Relaxed structures from a DFT study of W on Ge's site at the 90° Shockley partial in Ge (Fd-3m)

They can include metastable forms and reference structures, such as a clean host or a free molecule. Learned potentials proposed many of the starting structures, and made any amorphous part.

The defect in the dipole's cell (Ge575W, net moment 2 μB), relaxed in r2SCAN:
576
Lattice="19.6782 -19.7375 0.0104 21.9969 19.7375 -0.0297 0 0 16.0607" pbc="T T T"
Ge 20.509 -16.856 0.014
Ge 22.789 -16.017 0.014
Ge 15.734 -13.565 0.014
Ge 22.696 -13.559 0.01
Ge 18.055 -12.738 0.015
Ge 24.975 -12.693 0.007
Ge 11.005 -10.289 0.015
Ge 18.021 -10.27 0.01
Ge 24.948 -10.251 0.003
Ge 20.344 -9.451 0.008
Ge 20.373 -6.988 0.008
Ge 27.268 -6.993 -0.006
Ge 15.731 -6.159 0.002
Ge 22.698 -6.164 0.004
Ge 29.575 -6.191 0.016
Ge 8.611 -6.143 0.009
Ge 15.833 -3.689 0.003
Ge 22.802 -3.703 0.004
Ge 29.611 -3.745 0.025
Ge 3.829 -2.877 0.02
Ge 18.206 -2.879 0.001
Ge 25.133 -2.879 -0.006
Ge 18.52 -0.426 0.009
Ge 1.13 0.415 0.03
Ge 20.854 0.418 -0.012
Ge 35.547 2.809 0.021
Ge 7.674 2.918 -0.005
Ge 21.151 2.87 0
Ge 14.358 3.021 0.016
Ge 23.498 3.702 -0.002
Ge 37.852 3.705 -0.018
Ge 16.661 3.766 0.003
Ge 30.653 6.082 0.015
Ge 16.721 6.202 0.005
Ge 23.61 6.163 -0.002
Ge 33 6.943 -0.003
Ge 19.027 7.007 -0.002
Ge 25.952 6.973 0.001
Ge 25.983 9.442 -0.003
Ge 12.159 9.459 -0.014
Ge 19.047 9.455 0
Ge 14.458 10.256 0.022
Ge 21.351 10.281 -0.008
Ge 28.316 10.259 0.009
Ge 21.315 12.739 -0.011
Ge 28.289 12.737 -0.005
Ge 16.719 13.509 -0.017
Ge 23.62 13.563 -0.012
Ge 23.524 16.023 -0.014
Ge 18.897 16.827 -0.018
Ge 3.496 -0.414 0.081
Ge 7.95 0.45 0.072
Ge 30.613 3.576 0.052
Ge 14.432 12.689 0.056
Ge 31.921 -2.979 0.151
Ge 13.925 0.643 0.275
Ge 32.476 -0.633 0.681
Ge 11.605 0.65 1.304
Ge 34.8 -0.619 1.72
Ge 11.043 3.002 1.841
Ge 12.197 -6.082 1.944
Ge 12.233 -3.576 1.875
Ge 24.336 0.405 1.937
Ge 8.717 7.069 1.937
Ge 17.053 -16.855 2.02
Ge 19.347 -16.014 2.024
Ge 19.236 -13.557 2.019
Ge 26.125 -13.526 1.999
Ge 14.509 -12.788 2.02
Ge 21.539 -12.731 2.015
Ge 14.506 -10.29 2.011
Ge 21.503 -10.274 2.012
Ge 28.377 -10.247 1.982
Ge 16.845 -9.46 2.02
Ge 30.691 -9.492 2.001
Ge 9.836 -9.434 2.026
Ge 23.805 -9.44 2.012
Ge 30.683 -7.074 2.008
Ge 16.876 -6.98 2.022
Ge 23.831 -6.99 2.011
Ge 9.843 -6.925 2.013
Ge 19.221 -6.169 2.018
Ge 26.14 -6.174 2.003
Ge 5.034 -3.688 2.034
Ge 19.326 -3.701 2.021
Ge 26.228 -3.723 2.005
Ge 35.219 -3.011 2.007
Ge 21.675 -2.875 2.009
Ge 28.538 -2.925 2.041
Ge 7.355 -2.826 2.043
Ge 14.678 -2.816 1.987
Ge 28.782 -0.469 1.961
Ge 21.964 -0.42 1.989
Ge 17.491 0.424 2.038
Ge 39.373 0.418 1.982
Ge 4.267 2.887 2.015
Ge 17.718 2.881 2.015
Ge 24.654 2.858 1.993
W 34.15 3.501 1.997
Ge 27.048 3.644 1.989
Ge 20.04 3.706 2.01
Ge 6.511 3.77 1.98
Ge 13.272 3.899 1.997
Ge 34.167 6.028 1.995
Ge 27.129 6.126 1.996
Ge 20.146 6.163 2.006
Ge 13.299 6.304 2.01
Ge 29.493 6.918 2.037
Ge 15.609 7.036 2.013
Ge 22.466 6.994 2.004
Ge 29.507 9.423 2.014
Ge 15.611 9.463 2.025
Ge 22.5 9.456 2.003
Ge 17.904 10.281 2.007
Ge 24.822 10.279 2.001
Ge 17.864 12.725 2.005
Ge 24.795 12.746 2
Ge 20.152 13.554 1.999
Ge 27.115 13.58 2.002
Ge 20.053 16.005 1.991
Ge 22.332 16.846 1.991
Ge 22.02 19.308 2.001
Ge 32.97 -6.277 2.101
Ge 15.177 -0.384 2.085
Ge 4.67 0.435 2.088
Ge 31.715 2.714 2.119
Ge 32.954 -3.853 2.16
Ge 7.085 -0.355 2.197
Ge 31.06 0.33 2.414
Ge 11.741 -0.356 3.608
Ge 35.767 0.365 3.826
Ge 11.13 -2.764 3.91
Ge 38.18 -0.436 3.933
Ge 27.651 0.376 3.94
Ge 9.888 3.855 3.862
Ge 9.873 6.279 3.921
Ge 20.518 -16.851 4.032
Ge 22.795 -16.009 4.032
Ge 15.732 -13.579 4.021
Ge 22.692 -13.559 4.024
Ge 18.053 -12.748 4.025
Ge 24.979 -12.728 4.017
Ge 11.004 -10.296 4.029
Ge 18.023 -10.281 4.022
Ge 24.939 -10.284 4.015
Ge 20.345 -9.459 4.02
Ge 27.231 -9.466 3.998
Ge 13.335 -9.428 4.01
Ge 20.376 -6.998 4.019
Ge 27.232 -7.039 4.009
Ge 13.351 -6.923 3.986
Ge 29.543 -6.308 4.012
Ge 22.695 -6.167 4.017
Ge 8.681 -6.055 4.031
Ge 15.713 -6.13 4.028
Ge 29.566 -3.903 4.027
Ge 36.333 -3.769 4.039
Ge 22.798 -3.71 4.013
Ge 15.788 -3.648 4.035
Ge 8.67 -3.533 4.024
Ge 3.8 -2.887 4.031
Ge 18.183 -2.863 4.03
Ge 25.119 -2.888 4.008
Ge 3.477 -0.423 4.037
Ge 25.34 -0.431 3.986
Ge 1.15 0.424 4.011
Ge 20.872 0.416 4.034
Ge 28.146 2.809 4.04
Ge 14.294 2.909 3.981
Ge 21.164 2.871 4.014
Ge 35.516 2.851 3.978
Ge 7.622 3.017 4.015
Ge 16.606 3.713 4.018
Ge 23.513 3.699 4.002
Ge 37.847 3.69 4.005
Ge 16.698 6.166 4.019
Ge 23.622 6.166 4.005
Ge 32.998 6.93 4.009
Ge 19.008 6.984 4.012
Ge 25.967 6.979 4.001
Ge 12.16 7.073 4.014
Ge 19.036 9.436 4.01
Ge 12.153 9.492 4.021
Ge 26.002 9.459 4.003
Ge 14.466 10.246 4.04
Ge 21.34 10.27 4.01
Ge 28.341 10.294 4.012
Ge 21.305 12.727 4.007
Ge 28.337 12.791 4.005
Ge 16.718 13.525 4.022
Ge 23.608 13.553 4.004
Ge 23.503 16.01 3.999
Ge 18.901 16.847 3.997
Ge 18.5 -0.41 4.086
Ge 14.035 0.447 4.064
Ge 30.591 3.56 4.142
Ge 30.646 6.071 4.077
Ge 14.449 12.668 4.073
Ge 31.796 -3.006 4.182
Ge 8.05 0.629 4.3
Ge 31.225 -0.655 4.719
Ge 10.36 0.641 5.342
Ge 28.908 -0.648 5.75
Ge 34.887 -0.445 5.946
Ge 39.355 0.408 5.941
Ge 10.923 2.983 5.87
Ge 17.039 -16.865 6.047
Ge 19.336 -16.025 6.041
Ge 19.227 -13.566 6.037
Ge 26.124 -13.509 6.039
Ge 14.553 -12.741 6.028
Ge 21.531 -12.741 6.034
Ge 14.527 -10.263 6.015
Ge 21.493 -10.284 6.031
Ge 28.385 -10.257 6.001
Ge 23.796 -9.458 6.023
Ge 30.685 -9.46 6.037
Ge 9.835 -9.443 6.039
Ge 16.86 -9.446 6.027
Ge 16.89 -6.977 6.023
Ge 23.815 -7.011 6.025
Ge 30.68 -7.039 6.044
Ge 9.843 -6.937 6.035
Ge 19.232 -6.167 6.025
Ge 26.12 -6.206 6.017
Ge 12.192 -6.091 6.011
Ge 26.178 -3.77 6.021
Ge 5.016 -3.711 6.028
Ge 19.341 -3.705 6.024
Ge 12.22 -3.587 5.985
Ge 28.48 -3.025 6.008
Ge 21.687 -2.875 6.023
Ge 35.17 -2.916 6.023
Ge 7.317 -2.822 6.02
Ge 21.981 -0.422 6.035
Ge 24.314 0.421 6.016
Ge 4.272 2.9 6.029
Ge 17.704 2.874 6.028
Ge 24.629 2.874 6.023
Ge 13.233 3.744 5.998
Ge 20.036 3.698 6.019
Ge 27 3.686 6.025
Ge 34.31 3.677 6.032
Ge 6.522 3.794 6.043
Ge 13.267 6.19 6.006
Ge 20.143 6.16 6.019
Ge 27.11 6.155 6.021
Ge 34.227 6.151 6.015
Ge 8.733 7.048 5.956
Ge 15.574 6.991 6.028
Ge 22.467 6.983 6.014
Ge 29.466 6.958 6.049
Ge 15.594 9.431 6.044
Ge 22.499 9.446 6.015
Ge 29.497 9.448 6.028
Ge 17.895 10.249 6.019
Ge 24.821 10.265 6.013
Ge 17.868 12.691 6.014
Ge 24.789 12.732 6.009
Ge 20.148 13.556 6.012
Ge 27.107 13.561 6.011
Ge 20.058 16.014 6.008
Ge 22.34 16.851 6.008
Ge 22.042 19.318 5.982
Ge 32.979 -6.265 6.086
Ge 32.954 -3.843 6.141
Ge 14.633 -2.814 6.068
Ge 6.804 -0.384 6.129
Ge 4.501 0.432 6.068
Ge 17.32 0.43 6.096
Ge 31.986 2.804 6.131
Ge 14.894 -0.346 6.203
Ge 32.607 0.391 6.427
Ge 10.229 -0.389 7.62
Ge 10.851 -2.802 7.917
Ge 27.943 0.343 7.851
Ge 36.038 0.382 7.921
Ge 9.891 3.843 7.911
Ge 22.792 -16.016 8.046
Ge 15.735 -13.562 8.043
Ge 22.697 -13.558 8.041
Ge 18.054 -12.736 8.045
Ge 24.976 -12.692 8.038
Ge 11.007 -10.295 8.049
Ge 18.022 -10.268 8.041
Ge 24.948 -10.25 8.034
Ge 13.344 -9.454 8.025
Ge 20.344 -9.449 8.039
Ge 27.25 -9.432 8.009
Ge 13.377 -6.966 8.002
Ge 20.374 -6.987 8.039
Ge 27.269 -6.993 8.025
Ge 15.731 -6.159 8.033
Ge 22.699 -6.163 8.034
Ge 29.576 -6.191 8.047
Ge 8.611 -6.143 8.04
Ge 36.32 -3.793 8.008
Ge 8.528 -3.667 8.028
Ge 15.833 -3.689 8.034
Ge 22.803 -3.702 8.035
Ge 18.205 -2.879 8.033
Ge 25.135 -2.878 8.026
Ge 18.52 -0.426 8.04
Ge 25.518 -0.433 7.959
Ge 38.342 -0.437 7.982
Ge 20.853 0.418 8.02
Ge 28.206 2.811 7.987
Ge 35.528 2.819 8.038
Ge 7.675 2.918 8.025
Ge 21.15 2.87 8.031
Ge 14.358 3.021 8.046
Ge 23.496 3.702 8.031
Ge 37.83 3.709 8.027
Ge 16.66 3.766 8.033
Ge 30.649 6.088 8.044
Ge 16.721 6.202 8.036
Ge 23.609 6.163 8.028
Ge 9.866 6.264 7.965
Ge 32.997 6.937 8.022
Ge 12.164 7.038 8.008
Ge 19.026 7.007 8.028
Ge 25.951 6.974 8.031
Ge 25.982 9.443 8.027
Ge 12.159 9.459 8.016
Ge 19.047 9.455 8.03
Ge 21.351 10.282 8.022
Ge 28.316 10.259 8.038
Ge 21.315 12.739 8.02
Ge 28.29 12.738 8.025
Ge 16.719 13.509 8.012
Ge 23.619 13.564 8.018
Ge 23.523 16.024 8.017
Ge 18.893 16.834 8.013
Ge 20.512 -16.855 8.051
Ge 29.609 -3.746 8.055
Ge 3.829 -2.877 8.051
Ge 3.496 -0.414 8.113
Ge 1.131 0.415 8.062
Ge 7.951 0.45 8.102
Ge 30.619 3.585 8.066
Ge 14.458 10.256 8.052
Ge 14.432 12.689 8.086
Ge 31.92 -2.984 8.182
Ge 13.925 0.643 8.305
Ge 32.48 -0.641 8.707
Ge 11.605 0.65 9.335
Ge 34.791 -0.629 9.75
Ge 12.233 -3.577 9.905
Ge 11.044 3.002 9.871
Ge 19.236 -13.556 10.049
Ge 26.126 -13.525 10.03
Ge 21.538 -12.731 10.046
Ge 14.501 -10.298 10.042
Ge 21.503 -10.273 10.042
Ge 28.377 -10.247 10.013
Ge 30.691 -9.493 10.032
Ge 23.806 -9.438 10.043
Ge 30.683 -7.075 10.039
Ge 23.834 -6.987 10.041
Ge 9.843 -6.925 10.043
Ge 19.219 -6.17 10.048
Ge 26.144 -6.169 10.033
Ge 12.197 -6.082 9.974
Ge 26.235 -3.715 10.035
Ge 35.22 -3.018 10.037
Ge 21.675 -2.875 10.04
Ge 14.678 -2.815 10.018
Ge 21.966 -0.42 10.02
Ge 28.806 -0.45 9.99
Ge 24.338 0.406 9.968
Ge 39.367 0.418 10.014
Ge 4.27 2.886 10.046
Ge 17.718 2.881 10.045
Ge 24.656 2.86 10.024
Ge 34.168 3.532 10.033
Ge 27.051 3.645 10.019
Ge 20.039 3.706 10.04
Ge 6.513 3.77 10.011
Ge 13.272 3.899 10.027
Ge 27.128 6.127 10.026
Ge 34.159 6.054 10.025
Ge 20.145 6.163 10.036
Ge 13.299 6.304 10.04
Ge 15.609 7.036 10.044
Ge 22.466 6.995 10.034
Ge 8.717 7.069 9.968
Ge 29.507 9.426 10.044
Ge 22.5 9.456 10.033
Ge 17.903 10.281 10.037
Ge 24.822 10.279 10.032
Ge 17.864 12.725 10.034
Ge 24.795 12.746 10.03
Ge 20.152 13.555 10.029
Ge 27.116 13.579 10.033
Ge 20.051 16.005 10.02
Ge 22.329 16.846 10.021
Ge 22.016 19.309 10.031
Ge 17.047 -16.855 10.053
Ge 19.341 -16.014 10.055
Ge 14.505 -12.796 10.05
Ge 16.84 -9.464 10.051
Ge 9.837 -9.435 10.057
Ge 16.874 -6.983 10.053
Ge 32.97 -6.279 10.132
Ge 5.034 -3.689 10.064
Ge 19.326 -3.702 10.051
Ge 28.548 -2.912 10.072
Ge 7.355 -2.826 10.074
Ge 15.177 -0.384 10.115
Ge 4.672 0.434 10.119
Ge 17.491 0.424 10.069
Ge 31.707 2.763 10.143
Ge 29.491 6.921 10.068
Ge 15.611 9.463 10.055
Ge 32.954 -3.855 10.191
Ge 7.086 -0.355 10.227
Ge 31.1 0.354 10.445
Ge 11.741 -0.356 11.638
Ge 11.13 -2.765 11.94
Ge 35.759 0.352 11.855
Ge 9.889 3.855 11.893
Ge 24.979 -12.727 12.047
Ge 24.94 -10.283 12.046
Ge 27.232 -9.465 12.028
Ge 13.334 -9.429 12.04
Ge 20.376 -6.998 12.049
Ge 27.234 -7.038 12.039
Ge 13.351 -6.924 12.016
Ge 29.544 -6.306 12.043
Ge 22.696 -6.166 12.047
Ge 22.8 -3.709 12.043
Ge 25.122 -2.885 12.038
Ge 25.349 -0.428 12.014
Ge 38.174 -0.44 11.963
Ge 1.151 0.423 12.039
Ge 27.663 0.381 11.969
Ge 35.488 2.821 12.011
Ge 14.293 2.909 12.012
Ge 21.163 2.871 12.044
Ge 7.624 3.017 12.045
Ge 16.605 3.713 12.048
Ge 23.512 3.699 12.032
Ge 37.811 3.685 12.021
Ge 16.698 6.166 12.05
Ge 23.622 6.166 12.035
Ge 9.873 6.278 11.952
Ge 32.997 6.923 12.044
Ge 19.008 6.984 12.042
Ge 25.967 6.979 12.032
Ge 12.161 7.073 12.045
Ge 19.036 9.436 12.04
Ge 26.002 9.459 12.034
Ge 21.34 10.269 12.041
Ge 28.341 10.293 12.044
Ge 21.306 12.726 12.036
Ge 28.337 12.791 12.035
Ge 23.608 13.552 12.034
Ge 23.503 16.009 12.028
Ge 18.9 16.845 12.027
Ge 20.52 -16.852 12.058
Ge 22.796 -16.009 12.061
Ge 15.727 -13.583 12.053
Ge 22.692 -13.558 12.054
Ge 18.048 -12.751 12.054
Ge 11.006 -10.303 12.058
Ge 18.021 -10.283 12.052
Ge 20.343 -9.46 12.05
Ge 8.681 -6.055 12.061
Ge 15.713 -6.13 12.058
Ge 29.57 -3.901 12.056
Ge 36.333 -3.773 12.07
Ge 15.788 -3.648 12.065
Ge 8.669 -3.533 12.054
Ge 3.8 -2.888 12.061
Ge 18.182 -2.863 12.06
Ge 3.478 -0.424 12.066
Ge 18.499 -0.41 12.116
Ge 14.035 0.447 12.094
Ge 20.872 0.416 12.063
Ge 28.162 2.813 12.065
Ge 30.643 6.079 12.11
Ge 12.153 9.491 12.051
Ge 14.466 10.246 12.07
Ge 14.448 12.667 12.105
Ge 16.718 13.523 12.053
Ge 31.799 -3.002 12.213
Ge 30.608 3.575 12.181
Ge 8.051 0.628 12.331
Ge 31.236 -0.649 12.751
Ge 10.36 0.641 13.373
Ge 28.915 -0.645 13.78
Ge 10.923 2.982 13.901
Ge 14.527 -10.263 14.045
Ge 28.385 -10.258 14.031
Ge 26.121 -6.205 14.047
Ge 12.191 -6.091 14.04
Ge 12.22 -3.587 14.015
Ge 28.484 -3.023 14.037
Ge 34.885 -0.456 13.976
Ge 24.316 0.421 14.043
Ge 39.356 0.406 13.966
Ge 13.233 3.744 14.028
Ge 20.036 3.698 14.049
Ge 27.004 3.685 14.048
Ge 34.227 6.146 14.049
Ge 13.267 6.189 14.037
Ge 20.143 6.16 14.049
Ge 8.733 7.047 13.987
Ge 22.467 6.983 14.045
Ge 22.499 9.446 14.045
Ge 17.895 10.248 14.049
Ge 24.821 10.265 14.044
Ge 17.868 12.69 14.045
Ge 24.789 12.732 14.039
Ge 20.148 13.554 14.042
Ge 27.107 13.56 14.041
Ge 20.059 16.011 14.037
Ge 22.34 16.849 14.037
Ge 22.043 19.316 14.01
Ge 17.035 -16.868 14.052
Ge 19.332 -16.026 14.064
Ge 19.225 -13.567 14.065
Ge 26.124 -13.51 14.069
Ge 14.551 -12.742 14.06
Ge 21.53 -12.742 14.063
Ge 21.492 -10.285 14.061
Ge 23.796 -9.458 14.053
Ge 30.684 -9.461 14.067
Ge 9.836 -9.442 14.066
Ge 16.859 -9.447 14.057
Ge 16.89 -6.977 14.053
Ge 23.816 -7.01 14.055
Ge 30.679 -7.04 14.075
Ge 9.842 -6.937 14.064
Ge 32.977 -6.266 14.118
Ge 19.232 -6.167 14.055
Ge 26.18 -3.769 14.05
Ge 5.016 -3.711 14.058
Ge 19.341 -3.706 14.054
Ge 21.688 -2.875 14.052
Ge 35.169 -2.923 14.055
Ge 7.317 -2.822 14.05
Ge 14.632 -2.814 14.098
Ge 21.982 -0.422 14.063
Ge 4.501 0.432 14.098
Ge 17.32 0.429 14.126
Ge 4.272 2.899 14.058
Ge 17.704 2.874 14.058
Ge 24.631 2.874 14.05
Ge 34.317 3.671 14.064
Ge 6.522 3.793 14.073
Ge 27.111 6.154 14.051
Ge 15.574 6.991 14.059
Ge 29.467 6.959 14.086
Ge 15.594 9.431 14.075
Ge 29.497 9.449 14.06
Ge 32.952 -3.845 14.172
Ge 6.804 -0.384 14.159
Ge 14.893 -0.346 14.233
Ge 31.989 2.809 14.172
Ge 32.611 0.395 14.465
Ge 10.229 -0.389 15.651
Ge 10.851 -2.802 15.947
Ge 27.938 0.339 15.882
Ge 36.053 0.37 15.939
Ge 9.89 3.843 15.942
Ge 27.249 -9.433 16.038
Ge 13.377 -6.965 16.032
Ge 36.321 -3.794 16.041
Ge 25.514 -0.434 15.987
Ge 38.353 -0.444 16.01
Ge 28.198 2.809 16.014
Ge 9.866 6.264 15.996
Ge 12.164 7.038 16.039
Ge 13.344 -9.453 16.055
Ge 8.528 -3.667 16.059
